Simulation summary

DFT (r2SCAN) predicts that V_O defect in the interface region of a-HfO₂ on a-InGa₃Zn₂O₈ (interface 2, depth 4.2 Å into a-HfO₂, 3 hafnium neighbors) (remark: one site in one model; shallow levels aren't counted; a lower structure may be missing) has an only stable charge state within the gap of amorphous InGa₃Zn₂O₈ of 2 e.
DFT (r2SCAN) predicts that V_O defect in the interface region of a-Al₂O₃ on a-InGa₃Zn₂O₈ (d = 1.6 Å from interface 2 into a-InGa₃Zn₂O₈, first shell 1 Ga / 2 Zn) (remark: one site in one model; shallow levels aren't counted; includes a wider rearrangement of the stack; a lower structure may be missing) has an only stable charge state within the gap of amorphous InGa₃Zn₂O₈ of 2 e.